- V5Se4 [I4/m], +4.5% uniaxial strain along [100], other dimensions held: PET-OMAD-S (machine-learned potential) strain energy 17.87 meV atom⁻¹, axial stress under uniaxial loading (tensile positive) 7.930 GPa
- RhV [Cmmm, orthorhombic], (001) in-plane biaxial strain of -3%, no out-of-plane cell relaxation: PET-OMat-S (machine-learned potential) strain energy 42.70 meV atom⁻¹, mean in-plane stress (negative in compression) -18.09 GPa
- BTe3O3F15 [P63/m, hexagonal], (0001) in-plane biaxial strain of +3%, no out-of-plane cell relaxation: rVV10 strain energy 3.194 meV atom⁻¹, mean in-plane stress (negative in compression) 0.999 GPa
- Ag2Pd5Te [I4mm, tetragonal], -2.4% uniaxial deformation along [001]: SevenNet-0 (machine-learned potential) strain energy 2.178 meV atom⁻¹, axial stress under uniaxial loading (tensile positive) -1.769 GPa
- Ti2CN [C2/m, monoclinic], +1.5% uniaxial deformation along [100]: GFN1-xTB (tight binding) strain energy 2.357 meV atom⁻¹, axial stress under uniaxial loading (tensile positive) 4.786 GPa
- La3YLu2O9 [P3m1], -3% biaxial strain in the (10-10) plane, other dimensions held: SevenNet-0 (machine-learned potential) strain energy 22.74 meV atom⁻¹, mean in-plane stress (negative in compression) -8.699 GPa
- CrWN2 [Cm], -2.25% biaxial strain in the (001) plane: CHGNet 0.3.0 (machine-learned potential) strain energy 5.685 meV atom⁻¹, mean in-plane stress (negative in compression) -4.268 GPa
- Sr4Ca2SnGeSe8 [C2/m], +1.2% shear strain between [001] and [010]: PBEsol strain energy 0.637 meV atom⁻¹, shear stress component 0.621 GPa
- Al4Hf2Y [I4/mmm, tetragonal], (001) in-plane biaxial strain of +1.6%, no out-of-plane cell relaxation: r2SCAN strain energy 7.639 meV atom⁻¹, mean in-plane stress (negative in compression) 3.743 GPa
- Cu5Pt4Co3 [P3m1, trigonal], +0.75% uniaxial deformation along [11-20]: EAM (force field) strain energy 0.270 meV atom⁻¹, axial stress under uniaxial loading (tensile positive) 0.895 GPa
- A15 IrTi3, +2.25% strain along the [110] axis, no transverse cell relaxation: r2SCAN strain energy 3.684 meV atom⁻¹, axial stress under uniaxial loading (tensile positive) 3.715 GPa
- Hg3TeSe2 [Cmc21, orthorhombic], -3% strain along the [001] axis, no transverse cell relaxation: Stillinger-Weber (force field) strain energy 6.391 meV atom⁻¹, axial stress under uniaxial loading (tensile positive) -2.297 GPa
- SiSn [I-4, tetragonal], -1.6% (001) biaxial strain: GFN1-xTB (tight binding) strain energy 2.129 meV atom⁻¹, mean in-plane stress (negative in compression) -0.578 GPa
- Ga2NbV2 [P4/mbm, tetragonal], -1.6% uniaxial deformation along [110]: SevenNet-0 (machine-learned potential) (remark: doubtful: it relaxed to a cell whose proportions differ from the given one's by over 8%) strain energy 1.076 meV atom⁻¹, axial stress under uniaxial loading (tensile positive) -1.448 GPa
- KFr3Br4 [Cmmm, orthorhombic], -1.5% uniaxial deformation along [010]: PBEsol strain energy 1.128 meV atom⁻¹, axial stress under uniaxial loading (tensile positive) -0.501 GPa
- ZrAl3-type InPd3 [I4/mmm, tetragonal], -1.5% (110) biaxial strain: PET-OMAD-S (machine-learned potential) strain energy 4.597 meV atom⁻¹, mean in-plane stress (negative in compression) -3.112 GPa
- Zn2CdO3 [P3m1, trigonal], +1.5% (10-10) biaxial strain: PBEsol strain energy 2.598 meV atom⁻¹, mean in-plane stress (negative in compression) 2.409 GPa
- Sn3P4 [P-43m, cubic], (111) in-plane biaxial strain of +1.6%, no out-of-plane cell relaxation: PET-OMAD-S+D3(BJ) (machine-learned potential) strain energy 4.087 meV atom⁻¹, mean in-plane stress (negative in compression) 1.713 GPa
- La5CoSn [P4/mmm], -3.6% biaxial strain in the (001) plane: MACE-MPA-0 (machine-learned potential) strain energy 19.09 meV atom⁻¹, mean in-plane stress (negative in compression) -3.164 GPa
- MoV3Nb2 [R-3m, rhombohedral], -3% (0001) biaxial strain: HSE06 strain energy 28.89 meV atom⁻¹, mean in-plane stress (negative in compression) -10.19 GPa
- SnTi2 [P63/mmc, hexagonal], +3% uniaxial deformation along [11-20]: HISS strain energy 10.12 meV atom⁻¹, axial stress under uniaxial loading (tensile positive) 5.978 GPa
- tetragonal WO3 [P4/nmm, tetragonal], +2.25% shear, axes [001] and [100]: PBEsol strain energy 1.311 meV atom⁻¹, shear stress component 1.349 GPa
- Ga4Te2SeS [Pm], +2% uniaxial strain along [010]: r2SCAN+D3(BJ) strain energy 2.701 meV atom⁻¹, axial stress under uniaxial loading (tensile positive) 1.494 GPa
- 15R-ZnS [R3m], +3% biaxial strain in the (0001) plane: PET-MAD-S 1.6 (machine-learned potential) strain energy 16.24 meV atom⁻¹, mean in-plane stress (negative in compression) 4.247 GPa
- Zn3AuSr4 [Pmm2, orthorhombic], -3% (001) biaxial strain: PET-MAD-S 1.6 (machine-learned potential) strain energy 3.302 meV atom⁻¹, mean in-plane stress (negative in compression) -0.757 GPa
- OII-HfO2, +3% (001) biaxial strain: PBEsol strain energy 21.85 meV atom⁻¹, mean in-plane stress (negative in compression) 11.54 GPa
- Pd8Mn [I4/mmm, tetragonal], (110) in-plane biaxial strain of -1.5%, no out-of-plane cell relaxation: r2SCAN (remark: doubtful) strain energy 8.313 meV atom⁻¹
- TiZrHfSe6 [P312, trigonal], (0001) in-plane biaxial strain of +1.5%, no out-of-plane cell relaxation: r2SCAN+D3(BJ) strain energy 4.646 meV atom⁻¹, mean in-plane stress (negative in compression) 2.122 GPa
- SnTe2 [Pa-3, cubic], -3% (111) biaxial strain: PET-OMat-S (machine-learned potential) strain energy 5.036 meV atom⁻¹, mean in-plane stress (negative in compression) -0.759 GPa
- Hf3SiO [Cmcm], +6.75% shear strain between [100] and [010]: SevenNet-0 (machine-learned potential) strain energy 20.00 meV atom⁻¹, shear stress component 6.088 GPa
- Bi4Sr4K2RbCs [I4mm, tetragonal], +1.6% (001) biaxial strain: PET-OMAD-S+D3(BJ) (machine-learned potential) strain energy 1.437 meV atom⁻¹, mean in-plane stress (negative in compression) 0.323 GPa
- La2Fe17 [R-3m], -2% biaxial strain in the (0001) plane: MACE-MPA-0 (machine-learned potential) strain energy 7.026 meV atom⁻¹, mean in-plane stress (negative in compression) -3.967 GPa